Simulation summary

[DFT-PBEsol] alpha-cristobalite SiO₂ (101) surface carrying 4.9 × 10¹⁴ single silanols/cm², band of the Mg-O stretch of OH2 bonded to Mg (one mode per cell) at the reacting site before the step Mg-O-H* + Hf(NMe2)4 → Mg-O-Hf(NMe2)3* + HNMe2 (earlier: MgCp2 binds at O-H and loses Cp as CpH, then H2O replaces the grafted group's Cp with OH, releasing CpH), in-plane cell area of 1.6 nm² (remark: not checked against measurements; other bonds also changed, which the equation doesn't show; less sure, as it couples to atoms that were held; rough, from few k-points): in-plane infrared intensity Ix + Iy per cell = 2.4 km/mol